Calculated properties

## O₇Sc₂SiTi (010) (Cm, No. 8), t_film = 8.7 Å
SevenNet-0 (machine-learned potential) results
surface energy: 1.17 J/m2

## WMo3C4 (Imm2), (100) surface, 4.3 Å film
DFT-r2SCAN results
remark: doubtful: it includes the strain energy of another functional's geometry
surface energy: 3.75 J/m2

## HfN₃Ti₂ (101̄0) (P3̄m1, No. 164), t_film = 8.0 Å
DFT-PBE results
surface energy: 2.50 J/m2

## Co₂FeP₂W (100) (Pmn2₁, No. 31), t_film = 5.4 Å
MACE-MPA-0 (machine-learned potential) results
surface energy: 2.10 J/m2

## W2MoSi6 (Fmmm), (100) surface, 4.6 Å film
DFT-PBE results
surface energy: 2.20 J/m2

## Si₄TiV (110) (F222, No. 22), t_film = 4.0 Å
DFT-PBEsol results
surface energy: 2.09 J/m2

## Fe2CoAl (P4/mmm), (110) surface, 7.7 Å film
MACE-MPA-0 (machine-learned potential) results
surface energy: 1.97 J/m2

## Al3PAs2 (P3m1), (11-20) surface, 5.9 Å film
PBE+D3 results
remark: doubtful: it includes the strain energy of another functional's geometry
surface energy: 0.98 J/m2

## gamma-CuTi-type AgZr (110), t_film = 7.3 Å
EAM (force field) results
surface energy: 1.28 J/m2

## fcc copper (001), t_film = 5.4 Å
DFT-r2SCAN results
remark: doubtful: it includes the strain energy of another functional's geometry
surface energy: 1.72 J/m2
expt.: Cu (Fm-3m): mean surface energy = 1.72 J/m² (polycrystal)

## Al₂CoNi (110) (P4/mmm, No. 123), t_film = 11.9 Å
MEAM (force field) results
surface energy: 1.49 J/m2

## lithium zinc nitride (LiZnN) (F4̄3m, No. 216), (110) surface, t_film = 10.4 Å
DFT-PBE results
surface energy: 1.00 J/m2

## GeHfTe₄ (110) (Cmc2₁, No. 36), t_film = 11.5 Å
PET-OMAD-S (machine-learned potential) results
surface energy: 0.62 J/m2

## orthorhombic platinum monosilicide (001) (Pnma, No. 62), t_film = 11.8 Å
PW91 results
remark: doubtful: it includes the strain energy of another functional's geometry
surface energy: 1.45 J/m2

## As₂Si₄V₃ (001) (C222, No. 21), t_film = 12.9 Å
DFT-PBEsol results
surface energy: 2.03 J/m2

## ordered Al₀.₅Ga₀.₅As (100) (P4̄m2, No. 115), t_film = 6.1 Å
DFT (LDA) results
remark: doubtful: it includes the strain energy of another functional's geometry
surface energy: 0.92 J/m2